Computed values

TiTaWAl (F-43m) / r2SCAN / volume: 16.4 Å³ per atom
TaIrPtZn (I-4m2) / BEEF-vdW / volume: 15.5 Å³ per atom